According to LDA, Cd2Pb [Fm-3m] has a calculated energy band gap of 0.0 eV.
At the vdW-DF3-opt2 level, ordered ZnSn0.75Si0.25P2 [C2] (biaxially strained by +2.4% in the (001) plane) shows a calculated energy band gap of 0.7 eV.
At the HSE06 level, CeNF [R-3m] (+5.4% [1-100]/[0001] shear strain) shows a calculated energy band gap of 2.2 eV.
At the PBEsol level, Y3AgPd2Si2Ge [Amm2] (+3% [100] uniaxial strain, lateral dimensions fixed) shows a calculated energy band gap of 0.0 eV.
According to MS1, CrTi2HfC2N2 [Cm] (Cm ordering, 29% unlike pairs) has a calculated energy band gap of 0.0 eV.
According to HLE17, Cs4RbCuSb2 [R-3m] (uniaxial strain ε = +1% along [1-100]) has a calculated energy band gap of 1.2 eV.
At the DD-RSH-CAM level, NaSrRhF6 [P312] (biaxially strained by +2.4% in the (0001) plane) (remark: doubtful: the step to a band edge, which was taken from another method's bands, may not hold here) shows a calculated energy band gap of 9.3 eV.
At the HSE06+D3(BJ) level, HfVSn2S8 [P3m1] (AFM, alternating (10-10) planes) (remark: doubtful) shows a calculated energy band gap of 0.8 eV.
According to HISS, ZrSe2 [R3m] has a calculated energy band gap of 0.8 eV. Measurements on ZrSe2 (1T, P-3m1) find a band gap of 1.1 eV.
At the PBEsol level, Cs2PbF6 [Fm-3m] (at the lattice parameters of Cs2SnF6) shows a calculated energy band gap of 4.0 eV.
According to HSE06, RbAlI4O12 [C2] has a calculated energy band gap of 4.8 eV.
According to PBEsol, PdMn [P4/mmm] has a calculated energy band gap of 0.0 eV.
At the HSE06 level, gallium(III) phosphide (GaP) [Pa-3] shows a calculated energy band gap of 0.9 eV. When GaP (phase not stated) is measured, the band gap is 2.2 eV (indirect (apparently), absorption edge, optical absorption).
At the HSE06 level, CoN [F-43m] (-1% biaxial strain in the (110) plane) shows a calculated energy band gap of 0.0 eV.
At the HSE06 level, AgYPo2 [R-3m] shows a calculated energy band gap of 1.3 eV.
According to HSE06, ordered Hf0.5Ti0.5IrCoGa [P-4m2] has a calculated energy band gap of 0.0 eV.